Simulation summary

TiAu4 (space group I4/m) (+1% uniaxial strain along [100]) was studied in r2SCAN, where its volume equals 17.0 Å³/atom. Cs₂PoI₆ (space group Fm3̄m) (ε_biax = +1.5% in the (110) plane) was studied in r2SCAN, where its mean electronic relative permittivity equals 4.355 and its long-wavelength refractive index (mean over directions) equals 2.087. lead telluride (space group P6₃/mmc) was studied in WC, where its mean electron effective mass equals 0.15 m_e. When PbTe (halite, Fm-3m) is measured, the electron mass is 0.21 m_e (density-of-states). Within PET-OMAD-S (machine-learned potential), GaIn₆P₄As₃ (space group R3m) is found to have a volume of 25.8 Å³/atom. AlB₂As₃ (space group P6₃mc) was studied in HSE06, where its computed smallest direct gap equals 1.291 eV and its median energy of the optical transitions equals 5.760 eV. ordered In₀.₃₇₅Ga₀.₆₂₅As₀.₈₇₅Sb₀.₁₂₅ (space group Pm) was studied in r2SCAN, where its mean distance from the As site to its 4 nearest neighbours equals 2.536 Å. MnAlB (space group Cmmm) was studied in RPA@PBEsol (remark: doubtful: it includes the strain energy of another functional's geometry), where its formation energy equals -0.34 eV/atom. Ag₂Mg₂Sr₃As₄ (space group P3̄m1) was studied in r2SCAN, where its computed smallest direct gap equals 0.505 eV. Within MACE-MPA-0 (machine-learned potential), Al₃CoAg₂ (space group P3m1) is found to have a shear modulus (Hill average) of 33.16 GPa, a Young's modulus (Hill average) of 89.10 GPa, an elastic constant C11 of 143.5 GPa, an elastic constant C12 of 77.02 GPa, an elastic constant C13 of 64.04 GPa and an elastic constant C33 of 156.5 GPa. Within LDA+SOC, SnTi₄Sb (space group P6̄m2) is found to have a density of states within about 0.2 eV of the Fermi level of 1.181 states/eV per atom. Within HSE12s, MoAu7 (space group P-6m2) is found to have a volume of 17.2 Å³/atom. Within PBEsol+SOC, Pd₂Co₂Si (space group Cmmm) is found to have a computed band gap of 0.00 eV. Within HSE06, Cr3AlN2 (space group P63/mmc) is found to have a density of states within about 0.4 eV of the Fermi level of 0.259 states/eV per atom, a spin polarisation near the Fermi level of 13.08 % and a largest spin moment on one atom of 2.686 μB. ScAs₃Se₄Te₂ (space group Cm) was studied in B3LYP (remark: doubtful), where its computed band gap equals 1.35 eV. Pt₇Co (space group I4/mmm) (ε_biax = +0.8% in the (001) plane) was studied in PBEsol+DMFT, where its largest lasting moment of a d shell in the paramagnet equals 1.790 μB, its largest instantaneous moment of a d shell equals 1.996 μB and its mass enhancement of the quasiparticles equals 2.647. RuHf₇ (space group I4/mmm) was studied in PBEsol, where its density of states within about 0.2 eV of the Fermi level equals 1.310 states/eV per atom.